At the r2SCAN+D4 level, the (110) surface of beta-SrSi2 (I41/amd) (4.7 Å film) shows a density of states N(E) averaged over approximately EF ± 0.2 eV of 0.360 states/eV per atom.
At the LDA level, AuCu (Pmmn, No. 59) shows a density of states N(E) averaged over approximately EF ± 0.2 eV of 0.272 states/eV per atom and a Fermi-surface average of vF of 10.45 10⁵ m/s.
At the GGA-PBEsol level, In2GaAs2Sb (P3m1, No. 156) shows a density of states N(E) averaged over approximately EF ± 0.2 eV of 0.070 states/eV per atom.
At the GGA-PBE level, the (0001) surface of hcp Co (t_film = 11.9 Å) shows a density of states N(E) averaged over approximately EF ± 0.2 eV of 0.821 states/eV per atom, a spin polarisation near the Fermi level of -62.31 % and a max. atomic spin moment ms of 1.748 Bohr magnetons.
According to GGA-PBEsol, the (110) surface of B2 HfRu (Pm-3m) (4.5 Å film) has a density of states N(E) averaged over approximately EF ± 0.2 eV of 0.634 states/eV per atom.
At the GGA-PBE level, the (001) surface of rocksalt YSb (t_film = 12.2 Å) shows a density of states N(E) averaged over approximately EF ± 0.2 eV of 0.129 states/eV per atom.
According to RPBE, the (010) surface of Ni2GaBi (Pmc21, No. 26) (t_film = 6.0 Å) has a density of states N(E) averaged over approximately EF ± 0.2 eV of 0.636 states/eV per atom.
At the rev-vdW-DF2 level, NbSe2 (P63/mmc) shows a density of states N(E) averaged over approximately EF ± 0.2 eV of 0.923 states/eV per atom.
According to r²SCAN, the (11-20) surface of YGa2 (P6/mmm) (10.6 Å film) has a density of states N(E) averaged over approximately EF ± 0.2 eV of 0.595 states/eV per atom.
According to GGA-PBE, a (001)-cut slab of ordered In0.5Ga0.5Bi (thickness ≈ 15 Å, P substituted for the outermost Bi) has a density of states N(E) averaged over approximately EF ± 0.2 eV of 0.423 states/eV per atom.
According to WC, the (100) surface of NbMo (Cmmm, No. 65) (t_film = 6.5 Å) has a density of states N(E) averaged over approximately EF ± 0.2 eV of 1.944 states/eV per atom.
According to WC, the (001) surface of Co2NiSi6 (Immm) (5.6 Å film) has a density of states N(E) averaged over approximately EF ± 0.2 eV of 0.452 states/eV per atom.
According to r²SCAN, BaNiS2 (P4/nmm) has a density of states N(E) averaged over approximately EF ± 0.2 eV of 0.378 states/eV per atom.
According to GGA-PBEsol, the (11-20) surface of CV2 (P-3m1, No. 164) (t_film = 5.7 Å) has a density of states N(E) averaged over approximately EF ± 0.2 eV of 0.774 states/eV per atom, a spin polarisation near the Fermi level of 8.96 % and a max. atomic spin moment ms of 0.555 Bohr magnetons.
According to WC, the (010) surface of TiPtSi2 (P21/m, No. 11) (t_film = 5.6 Å) has a density of states N(E) averaged over approximately EF ± 0.2 eV of 0.714 states/eV per atom.
At the GGA-PBE level, a (010) film of PdAuSn8 (about 12 Å thick (on the ordered crystal's own axes), with Ge for the outermost Sn) (remark: doubtful) shows a density of states N(E) averaged over approximately EF ± 0.2 eV of 0.339 states/eV per atom.
According to GGA-PBEsol, the (100) surface of ScIrSi3 (I4mm, No. 107) (t_film = 4.1 Å) has a density of states N(E) averaged over approximately EF ± 0.2 eV of 0.598 states/eV per atom.
According to GGA-PBEsol, the (101) surface of Zr2Fe (I4/mcm) (4.2 Å film) has a density of states N(E) averaged over approximately EF ± 0.2 eV of 1.246 states/eV per atom.
According to r²SCAN, the (001) surface of ordered W0.5Mo0.5 (P21/m, No. 11) (t_film = 20.5 Å) has a density of states N(E) averaged over approximately EF ± 0.2 eV of 0.595 states/eV per atom.
At the r²SCAN level, the (010) surface of Nb2WVO8 (Cmm2, No. 35) (t_film = 3.4 Å) (remark: not the ground state) shows a density of states N(E) averaged over approximately EF ± 0.2 eV of 0.194 states/eV per atom, a spin polarisation near the Fermi level of -1.61 % and a max. atomic spin moment ms of 1.884 Bohr magnetons.
According to GGA-PBE, ordered In0.5Ga0.5Te (R-3m, No. 166) has a density of states N(E) averaged over approximately EF ± 0.2 eV of 0.457 states/eV per atom and a Fermi-surface average of vF of 8.301 10⁵ m/s.
At the GGA-PBE level, a (001)-cut slab of RhCo2 (around 12 Å thick, {110} surface in the parent cubic setting) shows a density of states N(E) averaged over approximately EF ± 0.2 eV of 1.431 states/eV per atom, a spin polarisation near the Fermi level of -38.64 % and a max. atomic spin moment ms of 1.822 Bohr magnetons.
At the r²SCAN level, the (010) surface of CaZrCo4Si4 (C2/m, No. 12) (t_film = 3.8 Å) shows a density of states N(E) averaged over approximately EF ± 0.2 eV of 0.990 states/eV per atom.
According to GGA-PBEsol, a (100)-cut slab of TiIrSi2 (approximately 8 Å thick, indexed in the ordered unit cell, with Pt on the outermost Ir sites) has a density of states N(E) averaged over approximately EF ± 0.2 eV of 0.580 states/eV per atom.
At the GGA-PBE level, the (10-10) surface of TaSiC2 (P63mc, No. 186) (t_film = 8.3 Å) (remark: doubtful) shows a density of states N(E) averaged over approximately EF ± 0.2 eV of 0.193 states/eV per atom.
At the r²SCAN level, the (001) surface of Mo (t_film = 9.5 Å) shows a density of states N(E) averaged over approximately EF ± 0.2 eV of 0.907 states/eV per atom.
At the r²SCAN level, TaWN2 (P-6m2, No. 187) shows a density of states N(E) averaged over approximately EF ± 0.2 eV of 0.417 states/eV per atom and a Fermi-surface average of vF of 5.414 10⁵ m/s.
According to vdW-DF-cx, ZrPtSe2Te2 (Pm, No. 6) (remark: doubtful) has a density of states N(E) averaged over approximately EF ± 0.2 eV of 0.154 states/eV per atom.
According to GGA-PBE, the (11-20) surface of W2MoN3 (P-6m2, No. 187) (t_film = 7.1 Å) has a density of states N(E) averaged over approximately EF ± 0.2 eV of 0.562 states/eV per atom.
According to GGA-PBE, the (11-20) surface of WC-type MoP (t_film = 8.1 Å) has a density of states N(E) averaged over approximately EF ± 0.2 eV of 0.911 states/eV per atom.
According to r²SCAN, FeCo2 (P-6m2, No. 187) has a density of states N(E) averaged over approximately EF ± 0.2 eV of 0.991 states/eV per atom, a spin polarisation near the Fermi level of -74.50 % and a max. atomic spin moment ms of 2.679 Bohr magnetons.
At the r²SCAN level, a (100) film of Ta4NbC5 (about 9 Å thick ({211} on the underlying cubic axes), with Hf for the outermost Ta) shows a density of states N(E) averaged over approximately EF ± 0.2 eV of 0.371 states/eV per atom.